According to PBEsol, a neutral Al-on-Sc antisite (site 1 of 2) in ScAlN2 [C2/m] (24-atom cell, from the pure elements) has a formation energy of 1.36 eV.

At the LDA level, a two-dimensional structure of BiSb3Se4Te2 (remark: doubtful) shows an electron affinity of 4.97 eV.

According to PBE, the (11-20) surface of HfZrCN [P3m1] (8.0 Å film) has a work function of 3.45 eV.

According to PBEsol, Cu_Au in cubic MnFeAuAl [F-43m] (1/8 substitution) has a density of states within about 0.4 eV of the Fermi level of 0.610 states/eV per atom, a spin polarisation near the Fermi level of 17.35 %, a net spin moment of the cell of 38.32 μB and a largest spin moment on one atom of 3.057 μB.

According to SevenNet-l3i5 (machine-learned potential), neutral V_O in zinc aluminate spinel [Fd-3m] (supercell size: 28 atoms, reference: pure elements) has a formation energy of 6.25 eV.

At the AM05 level, As substituting for Si (next to 4 Si) in Si3C [P-4m2] (under +1.2% of biaxial strain in the (001) plane, 1 in 24) (remark: doubtful: it includes the strain energy of another functional's geometry) shows a substitution energy of -0.28 eV.

At the r2SCAN+rVV10 level, the (100) surface plane of orthorhombic TiGeO4 [Cmmm] (film thickness 6.4 Å) shows a calculated smallest direct gap of 3.249 eV.

At the PBEsol level, the (11-20) surface plane of rhombohedral Zn4SSe3 [R3m] (film thickness 5.9 Å) shows a mean distance to the nearest neighbour of 2.347 Å, a distance between the film's outermost nuclei of 4.326 Å and a shortest distance between two atoms of 2.250 Å.

According to rev-vdW-DF2, a two-dimensional structure of rhombohedral InMnPCl [R3m] (1-layer slab) has a formation energy of -0.34 eV per atom.

At the PBE level, tetragonal RhCoAl2 [P4/mmm] shows a density of states within about 0.4 eV of the Fermi level of 0.354 states/eV per atom, a spin polarisation near the Fermi level of 18.81 % and a largest spin moment on one atom of 0.330 μB.

According to PBE+D3(BJ), Al4B4N4As3P [P-6m2] has a formation energy of -0.23 eV per atom.

According to r²SCAN, the (001) surface plane of monoclinic PdAuSn6Bi2 [P2] (film thickness 17.6 Å) has a calculated band gap of 0.00 eV.

At the PBEsol level, the (110) surface plane of Heusler TiFe2Sn [Fm-3m] (film thickness 4.2 Å) (remark: doubtful) shows a magnetic moment of 0.46 μB per atom.

According to r²SCAN, TaW3Se8 [Pmm2] has a density of states within about 0.4 eV of the Fermi level of 0.242 states/eV per atom.

According to r2SCAN+D3(BJ), monoclinic Sn4Si4C5Ge3 [Pm] has a density of states within about 0.4 eV of the Fermi level of 0.119 states/eV per atom.

At the PBE level, the (110) surface plane of rock-salt lanthanum antimonide (film thickness 9.1 Å) (remark: doubtful) shows a density of states within about 0.2 eV of the Fermi level of 0.197 states/eV per atom.